Calculated properties

According to DFT-r2SCAN, lithium niobite (LiNbO2) (+2% biaxial strain in the (10-10) plane) (remark: without LO-TO splitting) has a highest zone-center phonon frequency of 699 cm⁻¹. At the DFT-r2SCAN level, Sn5GeSi3C (Cm) (at 0.5 GPa) (remark: without LO-TO splitting) shows a highest zone-center phonon frequency of 551 cm⁻¹.